Calculated properties

Cr on Ga's site in wurtzite GaN (P63mc) (net spin 3 μB at charge 0 and 4 μB at charge -1) was studied in HISS (remark: such values missed their lab check), where its structural relaxation energy of the q = 0 state from the atomic positions of the q = -1 state equals 0.82 eV, its Huang–Rhys factor in charge state 0, starting from the geometry of charge state -1 equals 13, its ħΩ (charge 0, 0/-1 configuration coordinate) equals 61 meV, its structural relaxation energy of the q = -1 state from the atomic positions of the q = 0 state equals 0.81 eV, its Huang–Rhys factor in charge state -1, starting from the geometry of charge state 0 equals 13 and its ħΩ (charge -1, 0/-1 configuration coordinate) equals 56 meV.
Within optB88-vdW//rev-vdW-DF2, Ru(C6H6)(ads) → Ru(ads) + C6H6(ads) on Ru(10-15) (remark: the same calculation in rev-vdW-DF2 missed its lab check) is found to have an energy barrier for the surface reaction from the adsorbed initial state of 0.87 eV.